1. HfZrPd<sub>2</sub> (P4/mmm): r²SCAN Im ε<sub>inter</sub> at ħω = 3 eV 3.7, Im ε<sub>inter</sub> at ħω = 5 eV 12
2. Li3MnCl6 (P21/c): r²SCAN+U heat of formation -1.70 eV atom⁻¹
3. Sc<sub>2</sub>Mo<sub>4</sub>In<sub>3</sub>C<sub>3</sub> (C2/c): r²SCAN mean Bader effective charge Q<sub>B</sub> of Sc 1.58 e, mean Bader effective charge Q<sub>B</sub> of Mo 0.80 e, mean Bader effective charge Q<sub>B</sub> of In -0.49 e, mean Bader effective charge Q<sub>B</sub> of C -1.64 e
4. CrPd<sub>6</sub>Bi (P4/mmm): r²SCAN bulk modulus B 154 GPa
5. Fr<sub>2</sub>Rb<sub>5</sub>O<sub>2</sub>Br<sub>3</sub> (I4/mmm): r²SCAN+rVV10 shifted to the HSE06 gap refractive index n (λ → ∞) 1.70, optical permittivity ε<sub>opt</sub> 2.89, refractive index at 589 nm 1.76, optical anisotropy Δn in the long-wavelength limit 0.095, birefringence (λ = 589 nm) 0.181, direct absorption onset at α = 1 μm⁻¹ 1.94 eV
6. Sr2YInS5 (Cmc21): r²SCAN crystal density 4.07 g cm⁻³
7. Li<sub>2</sub>SnP<sub>2</sub>O<sub>7</sub> (P-1): r²SCAN shifted to the HSE06 gap direct absorption onset at α = 1 μm⁻¹ 5.46 eV, calculated E<sub>onset</sub> − E<sub>g</sub> 0.11 eV, direct absorption onset at α = 10 μm⁻¹ 5.72 eV, direct absorption coefficient at 589 nm 0.00 per μm, ideal solar cell efficiency η (thickness L = 0.5 μm, direct absorption) 0.0 %
8. NbNi<sub>7</sub>As<sub>2</sub> (I4/mmm): r²SCAN free-carrier plasma frequency 2.76 eV, rms Fermi velocity ⟨v_F²⟩^(1/2) 3.00 ×10⁵ m/s, ρ·λ 23.2 ×10⁻¹⁶ Ω m², ħω_p,min 1.87 eV, maximum Drude plasma frequency 3.10 eV, best-axis ρλ 18.0 ×10⁻¹⁶ Ω m²
9. LiCm<sub>2</sub>RuO<sub>6</sub> (P2<sub>1</sub>/c): r²SCAN magnitude of the Cm spin magnetic moment with spin-orbit coupling 6.12 Bohr magnetons, size of the spin moment per ruthenium atom with spin-orbit interaction included 1.47 Bohr magnetons, total spin magnetization with SOC 10.68 μB per formula unit
10. TaCoRu<sub>2</sub> (P4/mmm): r²SCAN shortest Co–Ru bond length 2.68 angstrom, shortest Ta–Ru bond length 2.68 angstrom
11. Hf4ZnSnN2 (P-6m2): r²SCAN spectral width of the hyperbolic regime 0.00 eV, mean interband ε″ (800–2500 nm) 38
12. Fr2AgPuBr6 (Fm-3m): r²SCAN+rVV10 average volume per atom 36.2 Å³ per atom